Simulation summary

Compound, Functional, Remark, Result, experiment
β-Si3N4 on Si(111), r²SCAN with dielectric-dependent hybrid r²SCAN band edges, this method missed its lab check, hole barrier 1.99 eV; photoemission threshold 5.12 eV, "the interface of Si with Si3N4 (amorphous): valence band offset 1.78 eV (in size, film, (001) face, face is that of the Si substrate)"
"crystalline Mo3Ni in contact with a-ZrO2, interfacial oxygen 2 nm⁻²", r²SCAN with HSE06 band edges, a learned potential made the glass; doubtful, hole barrier 3.828 eV, -
crystalline ZrN on amorphous ZrO2 with 2 O/nm² between them, r²SCAN with HSE06 band edges, a learned potential made the glass; doubtful, hole barrier 4.09 eV, -
"largely disordered Ba3Ta in contact with a-ZrO2, interfacial oxygen 4.5 nm⁻²", r²SCAN with HSE06 band edges, a learned potential made the glass; doubtful, hole barrier 4.429 eV, -
a-Hf0.7Sc0.3O1.85/GaN insulator-semiconductor interface, r²SCAN with hybrid band edges, a learned potential made the glass, hole barrier 1.112 eV, -
a-Y0.7Ta0.3O1.8/4H-SiC insulator-semiconductor interface, r²SCAN with hybrid band edges, a learned potential made the glass, hole barrier 2.454 eV, -
a-Zr0.7Al0.3O1.85/GaN insulator-semiconductor interface, r²SCAN with hybrid band edges, a learned potential made the glass, hole barrier 1.381 eV, -
CoTl on amorphous Al2O3, r²SCAN with HSE06 band edges, a learned potential made the glass; doubtful, hole barrier 4.479 eV, -
AuZr in contact with a-HfO2, r²SCAN with HSE06 band edges, a learned potential made the glass; doubtful, hole barrier 4.251 eV, -
Sn in contact with a-SiO2, r²SCAN with HSE06 band edges, a learned potential made the glass; doubtful, hole barrier 5.105 eV, -
a-Hf0.5Ti0.5O1.71N0.19/4H-SiC insulator-semiconductor interface, r²SCAN with hybrid band edges, a learned potential made the glass, hole barrier 1.441 eV, -
Sc3Nb in contact with a-HfO2, r²SCAN with HSE06 band edges, a learned potential made the glass; doubtful, hole barrier 4.527 eV, -